We ran r2SCAN on a Ge dangling bond (backed by three Ge) with added F near the interface of GeO2 on Ge(001) (model 2) (distance from interface 2 into the Ge: 0.0 Å) (remark: one site in one model; shallow levels aren't counted; a lower structure may be missing) and found that its stable charge across the gap of Ge is 0.00 e.